A chlorine interstitial (Cl_{i}) in cubic tantalum carbide (#225) (most stable site, Cl takes a site of C and pushes that atom out, Cl next to 6 C and 6 Ta, host C displaced off the lattice sites) was studied in r2SCAN meta-GGA (remark: rough, from a coarse k-mesh), where its relaxation volume equals 22.3 Å³.